First-principles data

NaCl-type ZnO with La on 8.33% of cation sites, compensated by 4.17% cation-site vacancies, no applied stress, one SQS realization with cell contents Zn₄₂La₄O₄₈ / r2SCAN+rVV10 / average AIM (Bader) charge of Zn: 1.32 e / average AIM (Bader) charge of La: 2.08 e / average AIM (Bader) charge of O: -1.32 e
zb-ZnO:Li,Y with Li on 4.17% and Y on 4.17% of cation sites, no applied stress, one SQS realization with cell contents Zn₄₄Li₂Y₂O₄₈ / r2SCAN+rVV10 / average AIM (Bader) charge of Zn: 1.27 e / average AIM (Bader) charge of Y: 2.13 e / average AIM (Bader) charge of Li: 0.89 e / average AIM (Bader) charge of O: -1.29 e
zinc blende ZnO with Li on 16.7% of the cation sites and Ga on 16.7% of the cation sites, stress-free, one quasi-random Zn32Li8Ga8O48 cell / r2SCAN+rVV10 / average AIM (Bader) charge of Zn: 1.27 e / average AIM (Bader) charge of Ga: 1.90 e / average AIM (Bader) charge of Li: 0.89 e / average AIM (Bader) charge of O: -1.31 e